First-principles data

TaMoCo3Ni3 in Amm2, no. 38, substitutional vanadium on the tantalum site, 1 in 4 by DFT-PBEsol → ΔE_sub 0.47 eV